Relaxed structures from a DFT study of Cd on B's site at the B core of the 90° Shockley partial in BAs (F-43m)

They can include metastable forms and reference structures, such as a clean host or a free molecule. Learned potentials proposed many of the starting structures, and made any amorphous part.

The defect in the dipole's cell (As288B287Cd, charge -2, net moment 1 μB), relaxed in r2SCAN:
576
Lattice="16.5858 -16.6472 0.0114 18.557 16.6472 -0.0169 0 0 13.5337" pbc="T T T"
As 17.324 -14.204 0.028
B 19.23 -13.486 0.025
As 13.288 -11.454 0.021
As 19.148 -11.417 0.018
B 15.239 -10.744 0.022
B 21.061 -10.688 0.011
As 9.287 -8.681 0.021
As 15.209 -8.663 0.018
As 21.038 -8.639 0.009
B 11.267 -7.975 0.007
B 17.166 -7.966 0.016
As 17.191 -5.89 0.016
As 22.988 -5.912 0.002
B 24.93 -5.263 0.016
B 7.237 -5.164 0.024
B 13.289 -5.189 0.014
B 19.151 -5.197 0.012
As 24.963 -3.219 0.018
As 30.634 -3.211 0
As 6.934 -3.086 0.037
As 13.381 -3.105 0.014
As 19.24 -3.124 0.014
B 3.192 -2.423 0.032
B 15.381 -2.423 0.014
B 21.204 -2.44 0.006
Cd 9.272 -2.255 0.008
As 32.342 -0.375 0.001
As 15.578 -0.346 0.025
B 17.56 0.348 0.012
B 0.99 0.356 0.042
As 17.791 2.421 0.012
As 29.993 2.363 0.019
As 12.053 2.53 0.017
As 6.435 2.565 0.001
B 25.82 3 0.012
B 19.78 3.114 0.011
B 31.934 3.117 0.014
B 13.992 3.166 0.006
As 25.847 5.122 0.006
As 14.07 5.22 0.005
As 19.885 5.189 0.009
B 27.841 5.838 0.006
B 16.015 5.9 0.005
B 21.868 5.869 0.011
As 16.047 7.962 0.005
As 21.898 7.953 0.01
B 12.191 8.639 0.004
B 23.865 8.641 0.013
B 17.989 8.659 0.005
As 12.182 10.677 0.014
As 17.97 10.731 0.004
As 23.846 10.736 0.011
B 14.101 11.383 -0.005
B 19.908 11.432 0.006
As 19.821 13.51 0.007
B 15.935 14.181 -0.002
B 26.895 -2.593 0.063
As 2.981 -0.329 0.068
B 6.64 0.502 0.057
As 27.105 -0.588 0.244
B 11.592 0.528 0.276
B 9.925 0.55 0.951
As 9.306 2.561 1.533
As 29.442 -0.528 1.612
B 7.355 5.98 1.645
As 14.407 -14.221 1.716
B 16.33 -13.503 1.718
As 16.237 -11.432 1.712
As 22.027 -11.371 1.699
B 12.26 -10.795 1.712
B 18.17 -10.727 1.709
As 12.245 -8.688 1.709
As 18.14 -8.657 1.706
As 23.93 -8.638 1.678
B 8.295 -7.961 1.714
B 14.22 -7.979 1.713
B 20.08 -7.954 1.703
B 25.874 -7.997 1.693
As 25.874 -5.969 1.7
As 14.248 -5.887 1.716
As 20.103 -5.891 1.703
As 8.306 -5.83 1.711
B 27.806 -5.318 1.729
B 10.349 -5.214 1.726
B 16.228 -5.198 1.712
B 22.05 -5.21 1.697
As 16.319 -3.117 1.717
As 22.123 -3.143 1.699
B 29.697 -2.556 1.697
B 24.074 -2.485 1.706
B 18.3 -2.426 1.707
As 18.478 -0.351 1.707
As 24.223 -0.401 1.689
B 20.469 0.339 1.692
B 33.235 0.341 1.698
B 14.691 0.355 1.728
As 26.739 2.3 1.742
As 14.895 2.433 1.702
As 20.739 2.409 1.699
As 3.626 2.466 1.712
B 28.872 2.967 1.703
B 16.858 3.123 1.703
B 22.777 3.074 1.7
B 5.492 3.23 1.698
B 11.172 3.294 1.678
As 28.829 5.107 1.698
As 16.96 5.195 1.698
As 22.855 5.163 1.7
As 11.199 5.305 1.686
B 24.86 5.827 1.711
B 13.138 5.932 1.693
B 18.923 5.889 1.699
As 24.879 7.949 1.703
As 13.155 7.97 1.697
As 18.96 7.965 1.699
B 15.086 8.657 1.696
B 20.919 8.659 1.7
As 15.067 10.714 1.695
As 20.901 10.742 1.701
B 16.989 11.42 1.695
B 22.852 11.456 1.706
As 16.909 13.488 1.692
B 18.818 14.2 1.699
As 18.615 16.292 1.703
As 27.805 -3.294 1.754
As 4.18 -3.099 1.755
B 6.106 -2.357 1.77
B 12.501 -2.4 1.752
As 12.729 -0.307 1.77
B 26.197 0.275 1.826
B 3.95 0.388 1.774
As 10.546 -3.166 1.861
As 6.008 -0.244 1.859
As 9.841 -0.261 3.025
B 30.303 0.296 3.341
B 8.338 3.29 3.252
As 8.324 5.311 3.313
As 17.326 -14.204 3.41
B 19.232 -13.486 3.411
As 13.286 -11.461 3.403
As 19.148 -11.42 3.401
B 15.238 -10.749 3.403
B 21.064 -10.703 3.396
As 9.285 -8.694 3.406
As 15.211 -8.669 3.402
As 21.038 -8.651 3.393
B 11.271 -8.003 3.42
B 17.167 -7.97 3.399
B 22.97 -7.968 3.376
As 11.294 -5.911 3.419
As 17.194 -5.894 3.399
As 22.979 -5.928 3.386
B 24.918 -5.298 3.386
B 13.282 -5.185 3.419
B 19.152 -5.197 3.395
B 7.309 -5.112 3.406
As 24.942 -3.272 3.392
As 30.633 -3.201 3.403
As 19.242 -3.125 3.396
As 7.297 -2.977 3.393
B 26.851 -2.6 3.448
B 3.155 -2.432 3.426
B 15.395 -2.417 3.433
B 21.202 -2.439 3.392
B 9.459 -2.329 3.359
As 21.37 -0.365 3.389
As 32.302 -0.378 3.371
As 2.958 -0.338 3.421
As 15.557 -0.339 3.447
B 23.331 0.29 3.388
B 0.987 0.357 3.401
B 11.782 0.39 3.432
B 17.557 0.352 3.418
As 17.794 2.424 3.396
As 23.717 2.353 3.416
As 29.976 2.367 3.381
As 12.022 2.475 3.369
As 6.458 2.57 3.391
B 13.971 3.138 3.389
B 19.786 3.116 3.391
B 31.928 3.11 3.384
As 25.843 5.114 3.424
As 14.06 5.204 3.385
As 19.891 5.194 3.39
B 27.839 5.828 3.397
B 16.008 5.89 3.389
B 21.877 5.878 3.39
B 10.248 5.969 3.371
As 10.251 7.995 3.382
As 16.042 7.955 3.387
As 21.912 7.969 3.389
B 12.194 8.64 3.392
B 17.984 8.653 3.389
B 23.89 8.67 3.391
As 12.186 10.674 3.403
As 17.964 10.725 3.388
As 23.885 10.782 3.389
B 14.1 11.389 3.393
B 19.899 11.426 3.391
As 19.801 13.502 3.398
B 15.934 14.183 3.384
As 13.398 -3.084 3.452
B 25.814 2.994 3.452
As 26.631 -0.592 3.632
B 6.913 0.57 3.685
B 8.562 0.551 4.391
As 9.182 2.52 4.921
As 24.284 -0.528 5.004
B 7.365 5.965 5.029
As 14.394 -14.228 5.098
B 16.323 -13.511 5.1
As 16.233 -11.438 5.096
As 22.033 -11.379 5.09
B 12.287 -10.775 5.101
B 18.167 -10.733 5.093
As 12.266 -8.691 5.099
As 18.138 -8.663 5.09
As 23.935 -8.643 5.063
B 8.291 -7.974 5.096
B 14.231 -7.977 5.096
B 20.075 -7.961 5.084
B 25.873 -7.982 5.081
As 25.873 -5.951 5.088
As 14.26 -5.891 5.099
As 20.097 -5.902 5.085
As 8.293 -5.85 5.096
B 27.809 -5.302 5.104
B 16.238 -5.199 5.095
B 22.038 -5.226 5.078
B 10.286 -5.145 5.085
As 27.797 -3.27 5.122
As 22.106 -3.174 5.081
As 4.216 -3.121 5.092
As 16.347 -3.121 5.103
As 10.3 -3.015 5.094
B 24.042 -2.547 5.076
B 29.66 -2.502 5.085
B 6.159 -2.371 5.087
B 12.362 -2.357 5.132
B 18.32 -2.425 5.094
As 29.496 -0.408 5.065
As 18.497 -0.349 5.096
B 20.47 0.346 5.082
B 33.235 0.338 5.073
B 3.84 0.374 5.122
B 14.576 0.368 5.146
As 26.981 2.329 5.129
As 14.881 2.437 5.091
As 20.729 2.416 5.086
As 3.631 2.464 5.089
B 16.855 3.121 5.085
B 22.749 3.093 5.086
B 28.952 3.071 5.092
B 5.513 3.222 5.089
B 11.122 3.175 5.054
As 11.172 5.235 5.059
As 16.959 5.196 5.082
As 22.846 5.176 5.085
As 28.879 5.158 5.085
B 24.846 5.85 5.094
B 13.117 5.899 5.076
B 18.924 5.887 5.082
As 13.144 7.949 5.08
As 18.961 7.963 5.08
As 24.873 7.958 5.087
B 15.081 8.641 5.078
B 20.921 8.655 5.082
As 15.067 10.697 5.077
As 20.902 10.738 5.08
B 16.986 11.417 5.079
B 22.854 11.443 5.08
As 16.909 13.49 5.081
B 18.819 14.199 5.087
As 18.631 16.292 5.079
As 5.793 -0.285 5.166
As 12.496 -0.265 5.237
B 27.529 0.289 5.213
As 8.672 -0.272 6.405
B 9.142 -2.337 6.682
B 23.413 0.296 6.726
B 8.34 3.261 6.653
As 8.318 5.29 6.712
B 10.246 5.951 6.747
As 17.327 -14.207 6.793
B 19.234 -13.492 6.789
As 13.291 -11.466 6.79
As 19.151 -11.421 6.783
B 15.24 -10.749 6.789
B 21.064 -10.693 6.774
As 9.284 -8.689 6.789
As 15.214 -8.669 6.786
As 21.04 -8.642 6.773
B 11.264 -7.982 6.778
B 17.169 -7.97 6.783
B 22.974 -7.955 6.756
As 11.282 -5.872 6.764
As 17.198 -5.895 6.783
As 22.988 -5.912 6.768
B 24.93 -5.264 6.782
B 7.259 -5.171 6.786
B 13.277 -5.184 6.782
B 19.156 -5.197 6.779
As 24.963 -3.22 6.785
As 30.629 -3.212 6.767
As 7.191 -3.078 6.782
As 13.367 -3.094 6.782
As 19.255 -3.124 6.78
B 26.894 -2.593 6.83
B 3.211 -2.429 6.798
B 15.381 -2.418 6.781
B 21.214 -2.44 6.772
As 21.408 -0.366 6.755
As 32.338 -0.377 6.768
As 2.986 -0.337 6.834
As 15.578 -0.342 6.791
B 30.389 0.289 6.759
B 0.992 0.353 6.807
B 6.736 0.398 6.836
B 17.561 0.351 6.778
As 17.792 2.423 6.778
As 23.735 2.36 6.753
As 29.992 2.36 6.786
As 6.484 2.495 6.768
As 12.059 2.552 6.787
B 25.819 2.998 6.779
B 19.782 3.117 6.778
B 31.935 3.11 6.782
B 13.997 3.176 6.774
As 25.846 5.119 6.773
As 14.073 5.227 6.772
As 19.888 5.192 6.776
B 27.84 5.833 6.773
B 16.016 5.904 6.772
B 21.872 5.874 6.778
As 10.25 7.982 6.755
As 16.049 7.965 6.772
As 21.904 7.96 6.776
B 12.19 8.638 6.771
B 17.991 8.661 6.772
B 23.875 8.652 6.779
As 12.181 10.676 6.781
As 17.972 10.731 6.771
As 23.859 10.751 6.776
B 14.099 11.382 6.761
B 19.91 11.432 6.773
As 19.831 13.508 6.774
B 15.928 14.181 6.766
As 27.102 -0.589 7.009
B 11.603 0.567 7.059
B 9.949 0.564 7.755
As 10.313 -3.007 8.333
As 9.32 2.547 8.284
As 23.93 -8.636 8.44
B 10.291 -5.134 8.424
B 12.414 -2.358 8.45
As 29.44 -0.527 8.382
B 5.502 3.214 8.443
B 11.173 3.307 8.447
B 7.355 5.983 8.399
As 14.407 -14.224 8.482
B 16.33 -13.505 8.482
As 16.238 -11.434 8.478
As 22.032 -11.381 8.453
B 12.262 -10.803 8.474
B 18.171 -10.729 8.473
As 12.248 -8.699 8.466
As 18.143 -8.659 8.472
B 8.294 -7.967 8.482
B 14.222 -7.982 8.474
B 20.081 -7.953 8.466
B 25.874 -7.997 8.458
As 25.874 -5.969 8.467
As 14.25 -5.889 8.473
As 20.105 -5.891 8.469
As 8.295 -5.839 8.473
B 27.805 -5.318 8.496
B 16.232 -5.199 8.472
B 22.052 -5.21 8.463
As 27.804 -3.294 8.522
As 4.238 -3.101 8.493
As 16.338 -3.117 8.467
As 22.127 -3.143 8.467
B 29.695 -2.556 8.465
B 24.076 -2.486 8.474
B 6.201 -2.362 8.513
B 18.313 -2.425 8.465
As 24.224 -0.401 8.456
As 12.732 -0.284 8.53
As 18.482 -0.35 8.471
B 20.472 0.34 8.457
B 33.234 0.339 8.462
B 3.954 0.38 8.532
B 14.697 0.363 8.493
As 26.739 2.299 8.509
As 14.898 2.439 8.469
As 20.74 2.41 8.466
As 3.631 2.461 8.471
B 28.871 2.966 8.471
B 16.86 3.126 8.47
B 22.778 3.075 8.466
As 28.829 5.105 8.465
As 16.962 5.198 8.465
As 22.856 5.164 8.467
As 11.201 5.311 8.455
B 24.86 5.828 8.478
B 13.139 5.936 8.461
B 18.925 5.892 8.466
As 13.156 7.973 8.464
As 18.963 7.967 8.465
As 24.879 7.95 8.471
B 15.087 8.659 8.462
B 20.923 8.663 8.466
As 15.067 10.714 8.462
As 20.907 10.746 8.466
B 16.988 11.42 8.461
B 22.862 11.457 8.469
As 16.907 13.488 8.455
B 18.814 14.198 8.457
As 18.611 16.29 8.466
As 6.016 -0.258 8.622
B 26.198 0.275 8.594
As 9.848 -0.232 9.789
B 9.453 -2.308 10.023
B 8.326 3.307 9.988
B 11.267 -7.985 10.144
B 22.97 -7.968 10.14
As 11.286 -5.88 10.126
As 13.401 -3.075 10.143
As 32.304 -0.378 10.138
B 30.305 0.297 10.108
As 29.977 2.367 10.148
As 12.024 2.482 10.134
As 6.443 2.591 10.148
As 8.321 5.324 10.07
B 10.247 5.975 10.138
As 10.251 7.999 10.149
As 19.804 13.502 10.144
B 15.935 14.183 10.149
As 17.324 -14.204 10.173
B 19.229 -13.483 10.169
As 13.286 -11.46 10.168
As 19.147 -11.418 10.163
B 15.239 -10.748 10.167
B 21.063 -10.702 10.151
As 9.285 -8.687 10.17
As 15.211 -8.668 10.166
As 21.038 -8.65 10.154
B 17.167 -7.969 10.163
As 17.194 -5.894 10.163
As 22.98 -5.928 10.153
B 24.919 -5.298 10.154
B 13.281 -5.175 10.161
B 19.153 -5.197 10.16
B 7.311 -5.103 10.175
As 24.942 -3.272 10.161
As 30.634 -3.201 10.169
As 19.243 -3.125 10.16
As 7.304 -2.966 10.185
B 26.852 -2.6 10.217
B 3.16 -2.431 10.159
B 15.398 -2.415 10.15
B 21.202 -2.439 10.159
As 21.37 -0.365 10.156
As 2.95 -0.336 10.176
As 15.564 -0.338 10.204
B 23.332 0.29 10.155
B 0.982 0.357 10.161
B 11.791 0.397 10.206
B 17.561 0.353 10.181
As 17.796 2.425 10.162
As 23.717 2.354 10.183
B 25.815 2.995 10.219
B 13.974 3.141 10.157
B 19.787 3.117 10.158
B 31.929 3.11 10.15
As 25.844 5.117 10.191
As 14.061 5.207 10.152
As 19.892 5.195 10.156
B 27.839 5.832 10.164
B 16.009 5.891 10.155
B 21.878 5.879 10.157
As 16.043 7.956 10.153
As 21.913 7.971 10.156
B 12.195 8.642 10.159
B 17.985 8.655 10.155
B 23.891 8.673 10.159
As 12.187 10.675 10.17
As 17.965 10.726 10.153
As 23.887 10.787 10.157
B 14.1 11.39 10.159
B 19.901 11.427 10.154
As 26.633 -0.592 10.399
B 6.88 0.595 10.417
B 8.524 0.621 11.084
As 10.512 -3.085 11.603
As 9.178 2.586 11.67
As 22.022 -11.36 11.85
As 12.26 -8.67 11.849
As 23.934 -8.64 11.829
B 20.075 -7.962 11.849
B 25.873 -7.98 11.848
B 10.326 -5.163 11.809
B 22.037 -5.228 11.845
As 22.103 -3.174 11.849
As 4.171 -3.115 11.836
B 24.04 -2.546 11.844
B 6.079 -2.351 11.842
B 12.456 -2.377 11.828
As 24.284 -0.527 11.772
As 29.499 -0.407 11.832
B 20.469 0.345 11.849
B 33.237 0.34 11.839
B 11.127 3.183 11.82
B 5.49 3.253 11.842
As 11.175 5.243 11.826
As 16.96 5.195 11.848
B 13.12 5.902 11.843
B 18.924 5.886 11.849
B 7.362 5.968 11.792
As 13.146 7.952 11.847
As 18.96 7.962 11.847
B 15.083 8.642 11.845
B 20.919 8.654 11.848
As 15.069 10.698 11.844
As 20.898 10.737 11.845
B 16.988 11.418 11.845
B 22.848 11.445 11.845
As 16.914 13.491 11.843
B 18.826 14.201 11.844
As 18.633 16.294 11.843
As 14.394 -14.225 11.864
B 16.323 -13.508 11.866
As 16.232 -11.436 11.862
B 12.284 -10.762 11.859
B 18.167 -10.731 11.858
As 18.136 -8.662 11.856
B 8.294 -7.957 11.865
B 14.229 -7.97 11.855
As 14.256 -5.884 11.853
As 20.095 -5.902 11.852
As 25.874 -5.949 11.856
As 8.303 -5.823 11.862
B 27.81 -5.301 11.871
B 16.234 -5.197 11.854
As 27.799 -3.27 11.89
As 16.33 -3.12 11.853
B 29.663 -2.501 11.852
B 18.309 -2.425 11.854
As 5.756 -0.255 11.914
As 18.495 -0.35 11.862
B 3.814 0.387 11.878
B 14.586 0.365 11.909
As 26.982 2.33 11.896
As 14.884 2.434 11.856
As 20.729 2.416 11.853
As 3.616 2.475 11.85
B 16.856 3.12 11.852
B 22.749 3.094 11.853
B 28.953 3.074 11.859
As 22.847 5.177 11.852
As 28.879 5.163 11.851
B 24.848 5.853 11.861
As 24.874 7.963 11.854
As 12.519 -0.282 11.989
B 27.532 0.29 11.98
As 8.52 0.043 13.082
B 8.323 3.274 13.425
B 22.974 -7.957 13.526
As 11.297 -5.87 13.53
As 21.405 -0.367 13.522
B 23.411 0.296 13.493
B 30.392 0.29 13.526
As 23.735 2.36 13.52
As 8.313 5.302 13.483
B 10.246 5.951 13.515
As 10.25 7.984 13.523
